| compound | space group | functional | E_f [eV per atom] |
|---|---|---|---|
| LaNpBr6 | P-6 | r²SCAN+rVV10 | -2.10 |
| Nb3Co3N | Fd-3m | r²SCAN | -0.47 |
| Rb6AuBr2Cl3 | C2/m | r²SCAN+rVV10 | -1.82 |
| Na3Zn2O4 | Pnnm | r²SCAN | -1.44 |
| ordered LaCu2In0.5Al1.5 | P-4m2 | r²SCAN | -0.39 |
| Rb2Tl3GaBr6 | C2/m | r²SCAN+rVV10 | -1.19 |
| Ba2HoO3Cl | P4/nmm | r²SCAN | -3.29 |
| FrLiAm2O4 | Cmcm | r²SCAN | -2.59 |
| ordered SnTe0.75S0.25 | Pmn21 | r²SCAN+rVV10 | -0.29 |
| Y4CoIn3 | P4/mmm | r²SCAN | -0.51 |
| Pd4CuInP | P4/mmm | r²SCAN | -0.47 |
| RbCaScF6 | Imma | r²SCAN | -3.94 |
| BaMn4Se8 | R-3m | r²SCAN+rVV10 | -0.92 |
| ScAu2Zn4 | P42/mnm | r²SCAN | -0.36 |
| Ag4ZnAl3 | I4/mmm | r²SCAN | 0.01 |
| NbFeNi2 | I4/mmm | r²SCAN | -0.13 |
| Cr4Rh3Ir2 | C2/m | r²SCAN | -0.17 |
| Rb2U2SnSe6 | C2/m | r²SCAN+rVV10 | -1.37 |
| Ta5VRu6 | Immm | r²SCAN | -0.39 |
| Nb2Co3Ir3 | Pm | r²SCAN | -0.38 |
| Fr2Cu2VTe4 | C222 | r²SCAN+rVV10 | -0.66 |
| YAs2O4Cl | P4212 | r²SCAN | -2.13 |
| NbZnGa2 | P4/mmm | r²SCAN | -0.24 |
| La6CuGa5 | Cmmm | r²SCAN | -0.52 |
| SrEu2Al2Ge4 | C2/m | r²SCAN | -0.63 |
| Mg2Cu5Zn | P4/mmm | r²SCAN | -0.05 |
| Be2Br3Cl | Cm | r²SCAN+rVV10 | -1.27 |
| C16H19NO | P-1 | r²SCAN+rVV10 | -0.12 |
| AgTiTeO6 | C2/c | r²SCAN | -1.56 |
| Cu3Ti8S16 | C2/m | r²SCAN | -1.35 |
| Ag2AuBi | P4/mmm | r²SCAN | 0.08 |
| Ag2ScF5 | Pnma | r²SCAN | -2.72 |